DFT results

At the SevenNet-l3i5 (machine-learned potential) level, CrS₂ (Pa-3) (remark: doubtful: it includes the strain energy of another functional's geometry) shows an energy difference ΔE with respect to the octahedral 1T phase of 23.92 meV per atom.

At the PET-MAD-S 1.6 (machine-learned potential) level, TaTe2 (Pa-3) (remark: doubtful: it includes the strain energy of another functional's geometry) shows an energy difference ΔE with respect to the octahedral 1T phase of 374.3 meV per atom.

At the r2SCAN+rVV10 level, SiTe₂ (P6₃/mmc) shows an energy difference ΔE with respect to the octahedral 1T phase of 249.0 meV per atom.

At the optB88-vdW level, PdSe₂ (Pa-3) (remark: doubtful: it includes the strain energy of another functional's geometry) shows an energy difference ΔE with respect to the octahedral 1T phase of 27.79 meV per atom.